{"compound": "silver antimony disulfide(001)", "space_group": "#13", "system": "16.2 Å thick film", "method": "SCAN", "ionization potential [eV]": 5.10}
{"compound": "CuRuSrO5", "space_group": "#15", "system": "v(Sr)[0] center, 32-atom supercell", "method": "optPBE-vdW", "density of states within about 0.4 eV of the Fermi level [states/eV per atom]": 0.604}
{"compound": "ZnCaBa", "space_group": "#12", "method": "DFT (r2SCAN)", "lattice constant a [Å]": 16.56, "lattice constant b [Å]": 4.543, "lattice constant c [Å]": 6.423, "density [g/cm³]": 3.457, "mean distance to the nearest neighbour [Å]": 3.037, "β of the conventional cell [°]": 105.1}
{"compound": "VSiO3", "system": "slab model of the (001) surface, ~10 Å thick, indexed on the ordered crystal's axes, outermost O replaced by Se", "method": "DFT (PBEsol)", "work function [eV]": 4.49}
{"compound": "MgK2H4(001)", "space_group": "#139", "system": "20.1 Å thick film", "method": "DFT (r2SCAN)", "ionization potential [eV]": 3.80}
{"compound": "AgPd8Fe2(100)", "space_group": "#12", "system": "19.8 Å thick film", "method": "HSE12", "remark": "doubtful: the cells may be in different spin or electronic states, so their differences needn't come from the stated change", "work function [eV]": 4.37}
{"compound": "K2CaSn2S4", "space_group": "C2/m", "system": "(010) surface, 4.0 Å film", "method": "N12-SX", "electron affinity [eV]": 2.64}
{"compound": "Sn3CoFe2", "space_group": "#65", "method": "DFT (r2SCAN)", "density of states within about 0.4 eV of the Fermi level [states/eV per atom]": 0.623, "spin polarisation near the Fermi level [%]": -33.75, "largest spin moment on one atom [μB]": 2.688}
{"compound": "NaSrBO3", "space_group": "C2/m", "method": "SevenNet-l3i5 (machine-learned potential)", "bulk modulus [GPa]": 72}
{"compound": "CdMgSi2P4", "space_group": "#82", "system": "Sb(Cd) center, substitution level 1/4", "method": "DFT (r2SCAN)", "remark": "doubtful", "substitution energy [eV]": 2.78}
{"compound": "Pt8Sb", "space_group": "#139", "system": "Sb(Pt)[0] center (next to 11 Pt and 1 Sb), 27-atom cell, Sb-rich growth conditions", "method": "hybrid DFT (HSE06)", "remark": "doubtful: it includes the strain energy of another functional's geometry", "formation energy [eV]": -1.08}
{"compound": "Ga5PAs2Sb2(100)", "space_group": "#119", "system": "4.1 Å thick film", "method": "SOGGA", "ionization potential [eV]": 4.76}
{"compound": "NiWSi(001)", "space_group": "#62", "system": "3.5 Å thick film", "method": "DFT (r2SCAN)", "density of states within about 0.2 eV of the Fermi level [states/eV per atom]": 0.697}
{"compound": "Re2SSeTe2", "space_group": "#2", "system": "two-dimensional crystal, 1L", "method": "r²SCAN+D3(BJ)", "mean distance to the nearest neighbour [Å]": 2.480, "height between the outermost atoms [Å]": 3.450, "lattice constant a [Å]": 6.774, "lattice constant b [Å]": 6.986}
{"compound": "Rh4Ir5", "space_group": "#139", "method": "optB88-vdW", "density of states within about 0.2 eV of the Fermi level [states/eV per atom]": 0.995}
{"compound": "ZnIrTaMg(110)", "space_group": "#216", "system": "4.4 Å thick film", "method": "DFT (r2SCAN)", "mean distance to the nearest neighbour [Å]": 2.593, "distance between the film's outermost nuclei [Å]": 2.929, "shortest distance between two atoms [Å]": 2.538}